{"compound": "La5Si3", "space_group": "C2/m", "method": "r²SCAN", "density [g/cm^3]": 5.47, "E_hull (compound itself excluded from the hull) [meV per atom]": 15, "energy of cohesion [eV atom⁻¹]": 4.87, "electronic density of states at the Fermi level N(EF) [per eV per atom]": 0.88, "observed": "La5Si3 (I4/mcm): density 5.828 g/cm³ (X-ray)"}